Calculated properties

At the rev-vdW-DF2 level, the reaction RuO(CH2CHCHCH2)* → Ru(CH2CHCHCH2)* + O* on Ru(10-11) (remark: this method puts whole depositions too far uphill) shows an energy of reaction with all species adsorbed separately of -0.24 eV.